First-principles data

The (010) facet of AgCuS (space group Cmcm) (13.7 Å thick film) was studied in PBE, where its average nearest-neighbour interatomic distance equals 2.299 Å, its z<sub>max</sub> − z<sub>min</sub> of the slab's atomic positions equals 12.79 Å and its shortest interatomic distance equals 2.140 Å.
The (111) facet of alpha′-Ag<sub>3</sub>In (7.3 Å thick film) was studied in PBE, where its average nearest-neighbour interatomic distance equals 2.973 Å, its z<sub>max</sub> − z<sub>min</sub> of the slab's atomic positions equals 5.287 Å and its shortest interatomic distance equals 2.966 Å.
Sr<sub>2</sub>ZrSnO<sub>6</sub> (space group I4/m) was studied in LDA (remark: doubtful: it includes the strain energy of another functional's geometry), where its formation energy referenced to the I4/mcm phases of SrSnO<sub>3</sub> and SrZrO<sub>3</sub> equals -19.84 meV/atom.
Within AM05, YSc<sub>2</sub>InN<sub>4</sub> (space group I-4m2) is found to have a theoretical max. energy gap near E<sub>F</sub> of 0.703 eV and a theoretical energy separation between the highest filled and lowest empty states of 0.703 eV.
CoNi<sub>2</sub> (space group C2/m) was studied in PET-OMat-S (machine-learned potential), where its ΔE<sub>f</sub> equals 0.00 eV/atom.
Within r²SCAN+rVV10, the (100) facet of FeMoSi<sub>2</sub> (space group P2<sub>1</sub>) (9.3 Å thick film) is found to have a D(E) averaged from about 0.2 eV below to about 0.2 eV above E<sub>F</sub> of 0.561 states/eV per atom, an electron spin polarization in an energy window around E<sub>F</sub> of -9.56 % and a largest atomic spin magnetic moment of 2.220 μ_B.
A neutral N vacancy (next to 1 Si) in Zr<sub>3</sub>Si<sub>3</sub>N<sub>8</sub> (space group R3) (28-atom supercell) was studied in PBEsol, where its net μ<sub>spin</sub> per cell equals 1 μ_B and its largest atomic spin magnetic moment equals 0.217 μ_B.
Within PBEsol, GeSi<sub>2</sub>N<sub>4</sub> (space group Imma) is found to have a cell length a of 5.584 Å, a length of lattice vector b of 5.604 Å and a cell parameter along the c axis of 7.914 Å.
ordered Al<sub>0.25</sub>In<sub>0.75</sub>P<sub>0.5</sub>As<sub>0.5</sub> (space group Pm) was studied in PW91 (remark: doubtful: it includes the strain energy of another functional's geometry), where its ΔE<sub>f</sub> equals -0.31 eV/atom.
ordered In<sub>0.75</sub>Al<sub>0.125</sub>Ga<sub>0.125</sub>N (space group Pm) was studied in GFN1-xTB (tight binding), where its incompressibility equals 81 GPa.
The (110) facet of ZnTe (17.5 Å thick film) was studied in PBE, where its theoretical minimum direct band gap equals 1.454 eV. Measurements on bulk ZnTe (zinc blende, F-43m) find a band gap of 2.25 eV.
Neutral O at an interstitial site in SnSi<sub>5</sub>Ge<sub>6</sub> (space group Pm) (24-atom supercell, referenced to the pure elements) was studied in SevenNet-l3i5 (machine-learned potential) (remark: doubtful), where its E<sub>form</sub> equals -1.79 eV.
Within HSE06@PBE, chalcopyrite-type ZnGeP<sub>2</sub> is found to have a theoretical band-gap energy of 1.86 eV. In the lab, it shows a band gap of 2.2 eV (chalcopyrite, 0 K, direct).
Cd<sub>2</sub>PI (space group R3m) was studied in PET-MAD-S 1.6 (machine-learned potential), where its G<sub>VRH</sub> equals 10.56 GPa, its aggregate Young's modulus Y (VRH) equals 28.01 GPa, its elastic stiffness c11 equals 63.20 GPa, its elastic stiffness c12 equals 30.75 GPa, its elastic stiffness c13 equals 9.68 GPa and its elastic stiffness c33 equals 34.69 GPa.
Within PBEsol, a Pb substitutional on Bi in Ni<sub>2</sub>AsBi (space group P-6m2) (on 1 of 8 sublattice sites) is found to have a substitution energy E<sub>sub</sub> of 0.07 eV.
SrPbTi<sub>2</sub>O<sub>6</sub> (space group Fm-3m) was studied in r2SCAN (remark: doubtful), where its orientationally averaged effective hole mass (harmonic average) equals 1.393 mₑ.
Within PBE, a Ru substitutional on Fe (next to 8 Fe) in Fe<sub>9</sub>Co<sub>7</sub> (space group Pm-3m) (Ru doping level: 11.1%) is found to have a D(E) averaged from about 0.4 eV below to about 0.4 eV above E<sub>F</sub> of 0.784 states/eV per atom, an electron spin polarization in an energy window around E<sub>F</sub> of -39.01 %, a net μ<sub>spin</sub> per cell of 35.03 μ_B and a largest atomic spin magnetic moment of 2.759 μ_B.
Within HSE06@PBE, Ga<sub>6</sub>Te<sub>4</sub>SeS (space group Cm) is found to have a theoretical band-gap energy of 1.53 eV.
Neutral Li on the C site in LiC (space group Immm) (32-site supercell, μ_C at the C-rich limit) was studied in revPBE+D3(BJ) (remark: doubtful: it includes the strain energy of another functional's geometry), where its E<sub>form</sub> equals 3.78 eV.
The (001) facet of rock-salt BaS (space group Fm-3m) (16.1 Å thick film) was studied in PBE, where its VBM depth below vacuum equals 4.24 eV. Experimentally, BaS (cubic, Fm-3m) has an ionisation energy of 4.9 eV (298 K, photoelectric threshold).
The (010) facet of ordered PtS<sub>0.5</sub>SeTe<sub>0.5</sub> (space group Cm) (3.8 Å thick film) was studied in r2SCAN, where its theoretical minimum direct band gap equals 0.796 eV.
AgCuSn (space group I4/mmm) was studied in PBE+D3, where its D(E) averaged from about 0.4 eV below to about 0.4 eV above E<sub>F</sub> equals 0.329 states/eV per atom.
A Pt substitutional on Pd (site 1 of 2) in HfTaPd<sub>2</sub>Si<sub>4</sub> (space group Pm) (-1% biaxial strain in the (100) plane (indexed on the ordered cell), 25% Pt doping) was studied in LAK, where its D(E) averaged from about 0.4 eV below to about 0.4 eV above E<sub>F</sub> equals 0.342 states/eV per atom.
ordered Sn<sub>0.25</sub>Si<sub>0.75</sub>O<sub>2</sub> (space group C2) was studied in r2SCAN, where its cell length a equals 7.153 Å, its length of lattice vector b equals 7.103 Å, its cell parameter along the c axis equals 7.158 Å, its mass density equals 3.022 g/cm^3, its average nearest-neighbour interatomic distance equals 1.643 Å and its average bond length from Sn to its 4 closest atoms equals 1.937 Å.
Within PW91, a Sb substitutional on Se (site 1 of 2) in ordered K<sub>0.5</sub>Na<sub>0.5</sub>LiSe (space group P4mm) (on 1 of 8 sublattice sites) (remark: doubtful: it includes the strain energy of another functional's geometry) is found to have a substitution energy E<sub>sub</sub> of 3.23 eV.
NbW<sub>3</sub>S<sub>8</sub> (space group Cm) was studied in rev-vdW-DF2, where its ΔE<sub>f</sub> equals -1.03 eV/atom.
The (001) facet of ZrNi<sub>4</sub>As<sub>2</sub> (space group P4<sub>2</sub>/mnm) (5.6 Å thick film) was studied in WC (remark: doubtful: it includes the strain energy of another functional's geometry), where its surface energy σ equals 2.00 J/m^2.
A slab cut parallel to the (11-20) plane of Ca<sub>2</sub>N (≈9 Å thick, Ca → Mg substitution at the outermost Ca sites) was studied in PBEsol, where its WF equals 3.27 eV.
ordered SnSe<sub>0.5</sub>S<sub>1.5</sub> (space group P-3m1) was studied in PET-OMat-S+D3(BJ) (machine-learned potential), where its volume equals 23.6 Å³ per atom.
WReSe<sub>4</sub> (space group Cm) was studied in r2SCAN (remark: doubtful: it includes the strain energy of another functional's geometry), where its ΔE<sub>f</sub> equals -0.36 eV/atom.
The (100) facet of LaPd<sub>2</sub>Ge<sub>2</sub> (space group I4/mmm) (6.6 Å thick film) was studied in PBE, where its D(E) averaged from about 0.2 eV below to about 0.2 eV above E<sub>F</sub> equals 0.890 states/eV per atom.
Within PBEsol, Hf5SnC6 (space group P-62m) is found to have a theoretical band-gap energy of 0.00 eV.